Crystal; Symmetry; Functional; Remark; Enthalpy of mixing ΔH_mix from the Pmmn end members MoSnS4 and MoSnSe4 [meV per atom]
Mo2Sn2Se5S3; Pm; r2SCAN-L; doubtful: it includes the strain energy of another functional's geometry; -2.974